MgFeB4 in Pbam, #55 was studied in r2SCAN, where its magnetic moment equals 0.0 μB per atom. Rb3NaCd2F9 in P-3m1, #164 was studied in r2SCAN, where its magnetic moment equals 0.1 μB per atom.